Computed values

Calculations on the reaction AlH3Cl* → AlH3* + Cl* on Al/Sc-terminated Al3Sc(111) with RPBE//rev-vdW-DF2 (remark: this method puts whole depositions too far uphill) yield a reaction energy (each species adsorbed separately) of -0.23 eV.

Calculations on the fragmentation of adsorbed RuH(PF₃) into RuH and PF₃ adspecies on Al-terminated RuAl(100) with rev-vdW-DF2 (remark: this method puts whole depositions too far uphill; an adsorbate has partly split) yield a reaction energy (each species adsorbed separately) of 0.32 eV.

With rev-vdW-DF2, we obtain for *BHBr → *BBr + *H over Mo(321) (remark: not checked against measurements) a reaction energy (each species adsorbed separately) of -0.71 eV.

With optB88-vdW//rev-vdW-DF2, we obtain for *CH₃F → *CH₃ + *F over Ru(0001) (remark: not checked against measurements) a reaction energy (each species adsorbed separately) of -1.12 eV.

Calculations on the reaction Ti(CH3CH(CH3)O)* → Ti(CH3C(CH3)O)* + H* on Si-terminated C49-TiSi2(021) (axes a < c < b) with r²SCAN+rVV10//rev-vdW-DF2 (remark: this method puts whole depositions too far uphill) yield a reaction energy (each species adsorbed separately) of 0.22 eV.

Calculations on the reaction Si-N + H2 → Si-H + H-N of one molecule with one Si-N bond in amorphous Si₄₄N₆₂H₂₆ (a model of SiN:H at 20 at.% H concentration) (local geometry of one site picked for a low-energy final state: 1.78 Å bond from the attacked Si (4 N ligands) to the leaving N (bound to 3 Si, angles to the bond 124° and 124°)) with PBE0-D3(BJ) on r²SCAN+rVV10 geometries (remark: the same calculation in r2SCAN+rVV10 missed its lab check on reaction energies; the glass is a bond-switching model) yield a reaction energy (from the free gas and the empty glass, negative if favourable) of -0.91 eV.

Calculations on the reaction AlH(N(CH3)3)* → AlH* + N(CH3)3* on Ni(111) with r²SCAN+rVV10//rev-vdW-DF2 (remark: this method puts whole depositions too far uphill) yield a reaction energy (each species adsorbed separately) of 0.18 eV.

With RPBE//rev-vdW-DF2, we obtain for the surface dissociation step AlH(CH₃)₂F* + * → Al(CH₃)₂F* + H* on Al/Ir-terminated IrAl(110) (remark: this method puts whole depositions too far uphill; a bond is so stretched that an adsorbate may be little more than its pieces) a reaction energy (each species adsorbed separately) of -0.09 eV.

Calculations on the reaction SiHOC(CH3)(CHC(CH3)(O))* → SiOC(CH3)(CHC(CH3)(O))* + H* on Co/Si-terminated CoSi(100) with rev-vdW-DF2 (remark: not checked against measurements) yield a reaction energy (each species adsorbed separately) of 0.27 eV.

Calculations on the reaction Cl* + H* → HCl(g) (recombinative desorption) at the two atoms of one dimer (Si-Cl and Si-H) on otherwise H-covered Si(001)-2×1, strained by −1.5% in its plane (2.29 nm² cell) with RPBE//r²SCAN+rVV10 (remark: not checked against measurements) yield a reaction energy (to the separated products) of 2.48 eV, a reaction energy (to the adsorbed products, before desorption) of 2.52 eV and a desorption energy of the gaseous product of -0.05 eV.

With HSE06-D3(BJ)//r²SCAN+rVV10 with a ωB97M-V cluster correction, we obtain for the reaction CH3* + H* → CH4(g) (recombinative desorption) at the two atoms of one dimer (Ge-CH3 and Ge-H) on silicon (001)-2x1 passivated with chlorine except at the sites involved (cell area 2.36 nm²) (remark: not checked against measurements) a reaction energy (to the separated products) of 1.38 eV, a reaction energy (to the adsorbed products, before desorption) of 1.11 eV and a desorption energy of the gaseous product of 0.27 eV.

With rev-vdW-DF2//r²SCAN+rVV10, we obtain for the reaction O-H* + hexyne → O-(hexyne·H)* (hexyne = 3-hexyne) on TiN(111) capped by 1 ML O in the next-layer N positions, with one in three O bearing H (surface cell area 0.93 nm²) (remark: not checked against measurements) a reaction energy (from the separated reactants to the adsorbed products) of -1.31 eV.

Calculations on the surface step NH₃* + Cl* → NH₂* + HCl* on the (111) face of copper with rev-vdW-DF2 (remark: not checked against measurements) yield a reaction energy (each species adsorbed separately) of 1.67 eV.

With r²SCAN+rVV10, we obtain for the reaction O-[C4H12NSi]* + Hf(NMe2)4 → O-Hf(NMe2)3* + [C4H12NSi]NMe2 (Hf(NMe2)4 = tetrakis(dimethylamido)hafnium) at a full inhibitor layer of bis(dimethylamino)dimethylsilane (bound by SiMe2(NMe2)2 + H* → SiC4H12N* + C2H7N; 1.7 per nm²) on a-HfO₂ with a surface OH coverage of 6.7 per nm² (surface cell area 1.19 nm²) (remark: not checked against measurements; one patch of a glass that a learned potential made; other bonds change too) a reaction energy (from the separated reactants to the adsorbed products) of 0.06 eV and a reaction energy (from the separated reactants to the separated products) of -0.34 eV.

Calculations on the reaction C2H2* → CHC* + H* on Ni/Si-terminated NiSi(010) (axes b < a < c) with optB88-vdW//rev-vdW-DF2 (remark: not checked against measurements) yield a reaction energy (each species adsorbed separately) of 0.65 eV.

Calculations on the etch step (*N)2(*NH)SiF + PF3(g) → (*N)2SiF2 + *NH(PF2) (PF3 breaking the Si-N back bond (to *NH)) on β-Si₃N₄(0001) surface with 6.0 NH₂ and 6.0 NH groups per nm² (1.50 nm² supercell) with RPBE//r²SCAN+rVV10 (remark: not checked against measurements) yield a reaction energy (from the separated reactants to the product) of 3.87 eV.

Calculations on the reaction Ti(N(CH3)2)* → Ti* + N(CH3)2* on Al-terminated γ-TiAl(110) with rev-vdW-DF2 (remark: this method puts whole depositions too far uphill) yield a reaction energy (each species adsorbed separately) of 0.59 eV.

Calculations on the ligand transfer F* + HCOOH → HCOO* + HF, which hands HCOO to the added Al atom (originally bonded to 5 F) on α-AlF3(01-12) with one added AlF3 unit (1.92 nm² cell) with HSE06-D3(BJ)//r²SCAN+rVV10 (remark: not checked against measurements; the product has a lower form) yield a reaction energy (from the separated reactants to the separated products) of 0.52 eV and a desorption energy of the gaseous product of 1.41 eV.

With optB88-vdW//rev-vdW-DF2, we obtain for CNH₂* → NH₂* + C* on Al-terminated θ-CuAl₂(001) (remark: not checked against measurements) a reaction energy (each species adsorbed separately) of -1.08 eV.

With optB88-vdW//rev-vdW-DF2, we obtain for the surface reaction SiHCl₃(a) → SiHCl₂(a) + Cl(a) on the Si termination of HfSi(210) (unit cell axes b < c < a) (remark: not checked against measurements) a reaction energy (each species adsorbed separately) of -1.02 eV.

With optB88-vdW//rev-vdW-DF2, we obtain for the dissociation of adsorbed AlH₂(N(CH₃)₂) into adsorbed AlH₂ and adsorbed N(CH₃)₂ on W(110) (remark: this method puts whole depositions too far uphill) a reaction energy (each species adsorbed separately) of 0.00 eV.

Calculations on the etch step (*O)2Si(CH3)2 + HF(g) + HF(g) → (*O)2SiF(CH3) + CH4(g) + HF(g) (HF replacing CH3, with a second HF as the proton's relay) on amorphous SiO2 with 4.1 Si-CH3 per nm² (at the Si that starts bonded to O at 1.64, O at 1.65, C at 1.84 and C at 1.85 Å, whose 1.85 Å bond breaks, 1.45 nm² cell) with rev-vdW-DF2//r²SCAN+rVV10 (remark: not checked against measurements; may include the release of crowding strain; one patch of a glass that a learned potential made; one site of one small amorphous model) yield a reaction energy (from the separated reactants to the separated products) of -1.52 eV and a reaction energy (from the separated reactants to the adsorbed products, before desorption) of -2.03 eV.

Calculations on *CH₂C(O)CHCCHCH → *CH₂C(O)CHCCHC + *H over Rh(111) with RPBE//rev-vdW-DF2 (remark: not checked against measurements) yield a reaction energy (each species adsorbed separately) of 0.07 eV.

With rev-vdW-DF2, we obtain for CH₃N_ads → CH₂N_ads + H_ads on silicon-terminated NbSi₂(101̄2) (remark: not checked against measurements; the surface itself rearranges) a reaction energy (each species adsorbed separately) of 0.22 eV.

Calculations on dissociation of adsorbed SiCl₃F into SiCl₂F* and Cl* on Si-terminated t-WSi₂(112) (tetragonal) with optB88-vdW//rev-vdW-DF2 (remark: not checked against measurements) yield a reaction energy (each species adsorbed separately) of -1.39 eV.

With r²SCAN+rVV10, we obtain for the reaction SiH2(g) + H* → SiH3* (insertion in a surface bond) at a surface Si atom on H-covered Si(001)-2×1, with one P atom just under the site (2.36 nm² cell) (remark: not checked against measurements; a structure isn't fully relaxed) a reaction energy (from the separated reactants to the product) of -2.96 eV.

Calculations on the reaction CHOH* → HCO* + H* on Si-terminated Mo3Si(110) with optB88-vdW//rev-vdW-DF2 (remark: not checked against measurements) yield a reaction energy (each species adsorbed separately) of -0.03 eV.

With r²SCAN+rVV10//rev-vdW-DF2, we obtain for CH₂NH_ads → CHNH_ads + H_ads on silicon-terminated CoSi₂(111) (remark: not checked against measurements) a reaction energy (each species adsorbed separately) of -0.05 eV.

Calculations on the reaction Si-O + NH3 → Si-NH2 + H-O of one molecule with one Si-O bond in borophosphosilicate glass (BPSG) with 3 B and 2 P atoms per 14 Si atoms (Si₂₈B₆P₄O₇₅ cell) (for a single site chosen for its low-energy transition state, bond length 1.66 Å, the Si under attack bound to 4 O and the departing O to 1 P and 1 Si at 123° to that bond) with rev-vdW-DF2 on r²SCAN+rVV10 geometries (remark: the same calculation in r2SCAN+rVV10 missed its lab check on reaction energies; the glass is a bond-switching model; other bonds change too; includes a lasting rearrangement of the glass) yield a reaction energy (from the free gas and the empty glass, negative if favourable) of 0.00 eV.

Calculations on *IrO(CH₂CHCHCH₂) → *Ir(CH₂CHCHCH₂) + *O over Ir(211) with r²SCAN+rVV10//rev-vdW-DF2 (remark: this method puts whole depositions too far uphill) yield a reaction energy (each species adsorbed separately) of -0.71 eV.

Calculations on the elementary step CCNH₂* + * → CNH₂* + C* on Co(0001) with r²SCAN+rVV10//rev-vdW-DF2 (remark: not checked against measurements) yield a reaction energy (each species adsorbed separately) of 0.70 eV.

With rev-vdW-DF2, we obtain for the reaction SiH3* → SiH2* + H* on Si-terminated ZrSi2(021) (axes c < a < b) (remark: not checked against measurements) a reaction energy (each species adsorbed separately) of -0.27 eV.